Calculated properties

fcc Ir Σ7(321)[-111] symmetric tilt GB with Cu solute, substitutional solute on the Ir site, 3.62 atoms nm⁻²; r2SCAN; smallest distance between an copper atom and any iridium atom 2.70 Å; QTAIM (Bader) atomic charge of the Cu solute 0.38 e; GB expansion along the plane normal, referenced to the clean GB -0.05 Å